DFT results

Crystal	Space group	System	Method	Remark	Result
AsGa<sub>3</sub>PSb	No. 156	+2% [0001] uniaxial strain	DFT (PBEsol)	-	energy relative to the unstrained structure 3.418 meV atom⁻¹; uniaxial normal stress (compression negative) 2.419 GPa
TlPbGeO3F	P-6m2	at 5 GPa	SCAN0	-	calculated band gap E<sub>g</sub> 3.84 eV
La2PtNi3	R-3m	-	hybrid DFT (HSE06)	-	second-order elastic constant C<sub>33</sub> 162.9 GPa; second-order elastic constant C<sub>44</sub> 32.68 GPa; Poisson's ratio (Hill) 0.364; longitudinal acoustic velocity (polycrystalline average) 3.965 km/s; shear sound speed (polycrystalline) 1.831 km/s; θ<sub>D</sub> from elastic constants 237.3 K
Cu<sub>2</sub>GeS<sub>2</sub>Te	No. 44	-	DFT (r2SCAN)	-	shear sound speed (polycrystalline) 2.501 km/s; θ<sub>D</sub> from elastic constants 302.1 K
CuGeSm	No. 63	-	DFT (PBEsol)	-	cell volume per atom 20.0 A^3/atom
BPRu<sub>2</sub>Sc	No. 63	-	HISS	-	calculated band gap E<sub>g</sub> 0.00 eV
Ga<sub>2</sub>NSc<sub>6</sub>	No. 225	-	DFT (r2SCAN)	-	average DOS within approximately ±0.2 eV of the Fermi level 0.916 states/eV per atom; Hill shear modulus 55.79 GPa; E<sub>VRH</sub> 137.3 GPa; second-order elastic constant C<sub>11</sub> 140.0 GPa; second-order elastic constant C<sub>12</sub> 57.49 GPa; second-order elastic constant C<sub>44</sub> 68.28 GPa
CsHgN<sub>3</sub>O<sub>6</sub>	No. 146	-	hybrid DFT (HSE06)	doubtful	harmonic mean of the directional hole effective masses 1.249 mₑ
Al<sub>8</sub>Ta	No. 139	lattice parameters set to CrAl<sub>8</sub> values	DFT (PBEsol)	-	average DOS within approximately ±0.2 eV of the Fermi level 0.535 states/eV per atom
BrCN	No. 129	under an applied pressure of 1.5 GPa	r²SCAN+D3(BJ)	-	cell volume per atom 19.8 A^3/atom
CH5NO2	Pc	at 4 GPa	rVV10	-	cell volume per atom 7.4 A^3/atom
S<sub>6</sub>SeTeZn<sub>8</sub>	No. 6	-	PET-OMAD-S (machine-learned potential)	without LO-TO splitting	ω<sub>max</sub>(Γ) 331 cm^-1